RuHF4/RuAl(110) with mixed Al/Ru termination
functional: rev-vdW-DF2
nearest-neighbour distance from adsorbate Ru to surface Ru: 2.46 Å
nearest surface Al distance from adsorbate Ru: 2.81 Å
nearest surface Al distance from adsorbate F: 1.83 Å
nearest surface Ru distance from adsorbate F: 2.13 Å
nearest surface Ru distance from adsorbate H: 1.82 Å
length of the longest Ru-F bond within the adsorbed species: 2.08 Å

Ru(EtCp)2 adsorbed on Ru(10-15) precovered with 5.9 NH per nm², 1.69 nm² of surface per periodic cell
functional: rev-vdW-DF2
remark: the layer rearranges into a higher form than its reference, and a lower one may exist; an adsorbate's ring lies on the surface, and has nearly left its metal; an adsorbed state may be short-lived; the search may have missed a lower arrangement of the layer
nearest-neighbour distance from adsorbate Ru to surface Ru: 2.56 Å
nearest surface Ru distance from adsorbate C: 2.11 Å
d_max(C-C) within the adsorbate: 1.54 Å
length of the longest Ru-C bond within the adsorbed species: 2.33 Å
intra-adsorbate Ru–H bond length: 1.83 Å
intra-adsorbate C–H bond length: 1.16 Å